DFT results

rhombohedral Ho4Ba3O9 (space group R32) | r²SCAN | compression modulus 115 GPa
trigonal In6Cu3Co (space group P3m1) | r²SCAN | compression modulus 89 GPa